Calculated properties

Within SevenNet-l3i5 (machine-learned potential), ScPd6Sb (P4/mmm) is found to have a Hill shear modulus of 41.66 GPa, a Young's modulus (Voigt–Reuss–Hill average) of 114.8 GPa, a C11 of 236.9 GPa, a C12 of 97.85 GPa, a C13 of 132.3 GPa and a C33 of 204.2 GPa.
Within MACE-MPA-0 (machine-learned potential), Al4 As3 Ga2 N3 (P3m1) is found to have a Hill shear modulus of 32.30 GPa, a Young's modulus (Voigt–Reuss–Hill average) of 86.69 GPa, a C11 of 122.8 GPa, a C12 of 75.60 GPa, a C13 of 62.87 GPa and a C33 of 181.9 GPa.
Within PET-OMat-S (machine-learned potential), the molybdenum chromium carbide MoCr2C (Cmcm) is found to have a Hill shear modulus of 122.3 GPa, a Young's modulus (Voigt–Reuss–Hill average) of 321.8 GPa, a Poisson's ratio (Voigt–Reuss–Hill average) of 0.316, a longitudinal sound velocity vl (polycrystalline) of 7.400 km/s, an aggregate shear-wave velocity VS of 3.842 km/s and a θD^el of 582.4 K.
Within MACE-MPA-0 (machine-learned potential), Fe5Co2Sn (I4/mmm) (remark: doubtful: it relaxed to a cell whose proportions differ from the given one's by over 8%) is found to have a Hill shear modulus of 62.29 GPa, a Young's modulus (Voigt–Reuss–Hill average) of 163.8 GPa, a C11 of 218.3 GPa, a C12 of 89.80 GPa, a C13 of 135.3 GPa and a C33 of 169.4 GPa.
Within DFT (PBEsol), Cs2ThI6 (Fm-3m) is found to have a Hill shear modulus of 5.04 GPa, a Young's modulus (Voigt–Reuss–Hill average) of 12.99 GPa, a C11 of 15.15 GPa, a C12 of 7.68 GPa and a C44 of 6.17 GPa.
the hafnium magnesium titanium arsenide HfMgTi2As2 (I4mm) was studied in SevenNet-0 (machine-learned potential), where its Hill shear modulus equals 23.47 GPa, its Young's modulus (Voigt–Reuss–Hill average) equals 66.22 GPa, its C11 equals 158.6 GPa, its C12 equals 103.0 GPa, its C13 equals 100.2 GPa and its C33 equals 193.1 GPa.
C16H4F6P2Te2 (P-1) was studied in rVV10, where its Hill shear modulus equals 6.36 GPa, its Young's modulus (Voigt–Reuss–Hill average) equals 16.61 GPa and its Poisson's ratio (Voigt–Reuss–Hill average) equals 0.306.
Within PET-OMat-S (machine-learned potential), Ga2TaSbO8 (Cmmm) (at 6 GPa) is found to have a Hill shear modulus of 88.76 GPa, a Young's modulus (Voigt–Reuss–Hill average) of 233.8 GPa, a Poisson's ratio (Voigt–Reuss–Hill average) of 0.317, a longitudinal sound velocity vl (polycrystalline) of 6.777 km/s, an aggregate shear-wave velocity VS of 3.506 km/s and a θD^el of 526.6 K.
Within optPBE-vdW, Hg2 S1 Te2 Zn1 (I-4m2) is found to have a Hill shear modulus of 13.41 GPa, a Young's modulus (Voigt–Reuss–Hill average) of 36.20 GPa, a C11 of 63.92 GPa, a C12 of 22.77 GPa, a C13 of 34.53 GPa and a C33 of 50.69 GPa.
Al1 As1 O4 (P1) was studied in MACE-MPA-0 (machine-learned potential), where its Hill shear modulus equals 24.01 GPa, its Young's modulus (Voigt–Reuss–Hill average) equals 50.43 GPa, its max. Γ phonon freq. (computed cell) equals 1003 cm^-1, its energy relative to the C2221 ordering equals 136.8 meV/atom, its Poisson's ratio (Voigt–Reuss–Hill average) equals 0.050 and its longitudinal sound velocity vl (polycrystalline) equals 4.302 km/s.
ordered Sn0.25Ge0.5Si0.25S2 (P-4) was studied in MACE-MPA-0 (machine-learned potential), where its Hill shear modulus equals 14.13 GPa, its Young's modulus (Voigt–Reuss–Hill average) equals 34.84 GPa, its C11 equals 39.09 GPa, its C12 equals 1.89 GPa, its C13 equals 20.52 GPa and its C33 equals 42.89 GPa.
Au2 C1 Ca4 N1 Rh2 (I4/mmm) was studied in MACE-MPA-0 (machine-learned potential), where its Hill shear modulus equals 31.97 GPa, its Young's modulus (Voigt–Reuss–Hill average) equals 84.05 GPa, its C11 equals 84.94 GPa, its C12 equals 49.98 GPa, its C13 equals 52.66 GPa and its C33 equals 280.9 GPa.
Within PET-OMat-S (machine-learned potential), AgIn5 intermetallic (Cmmm) (remark: doubtful: it relaxed to a cell whose proportions differ from the given one's by over 8%) is found to have a Hill shear modulus of 6.42 GPa, a Young's modulus (Voigt–Reuss–Hill average) of 18.17 GPa, a Poisson's ratio (Voigt–Reuss–Hill average) of 0.415, a longitudinal sound velocity vl (polycrystalline) of 2.446 km/s, an aggregate shear-wave velocity VS of 0.933 km/s and a θD^el of 106.9 K.
MgSc3Cu2 intermetallic (P4/mmm) was studied in PET-OMat-S (machine-learned potential), where its Hill shear modulus equals 27.33 GPa, its Young's modulus (Voigt–Reuss–Hill average) equals 70.97 GPa, its C11 equals 104.9 GPa, its C12 equals 47.08 GPa, its C13 equals 52.63 GPa and its C33 equals 54.35 GPa.
ordered NaIn0.5Al0.5Se2 (I-4) was studied in DFT (PBEsol), where its Hill shear modulus equals 7.76 GPa, its Young's modulus (Voigt–Reuss–Hill average) equals 21.18 GPa, its C11 equals 57.08 GPa, its C12 equals 24.75 GPa and its C13 equals 25.09 GPa.
TiV4Mo intermetallic (F-43m) was studied in PET-OMat-S (machine-learned potential), where its Hill shear modulus equals 43.32 GPa, its Young's modulus (Voigt–Reuss–Hill average) equals 119.9 GPa, its C11 equals 228.4 GPa, its C12 equals 143.3 GPa, its C44 equals 43.84 GPa and its Poisson's ratio (Voigt–Reuss–Hill average) equals 0.384.